Simulation summary

ScZr$_2$Sb (scandium zirconium antimonide) in P4$_2$/mmc, no. 131 / DFT (r2SCAN) / shear modulus: 40 GPa / Young's modulus: 106 GPa
Cu$_2$MgSiSeS$_3$ in Cm, no. 8 / r2SCAN+rVV10 / shear modulus: 30 GPa / Young's modulus: 80 GPa
VMn$_2$NiP$_2$ (vanadium manganese nickel phosphide) in Pmc2$_1$, no. 26 / DFT (r2SCAN) / shear modulus: 90 GPa / Young's modulus: 215 GPa
KSmSe$_2$ (potassium samarium selenide) in R$\bar{3}$m, no. 166 / r2SCAN+rVV10 / shear modulus: 26 GPa / Young's modulus: 65 GPa
La$_2$C$_2$Te in C2/c, no. 15 / DFT (r2SCAN) / shear modulus: 28 GPa / Young's modulus: 73 GPa
Ca$_3$Pt$_8$Hg intermetallic in R3m, no. 160 / r2SCAN+rVV10 / shear modulus: 68 GPa / Young's modulus: 180 GPa
ZnC6O8N2·2H2O in C2/c / r2SCAN+rVV10 / shear modulus: 15 GPa / Young's modulus: 38 GPa
Fe$_2$Be intermetallic in I4/mcm, no. 140 / DFT (r2SCAN) / shear modulus: 116 GPa / Young's modulus: 278 GPa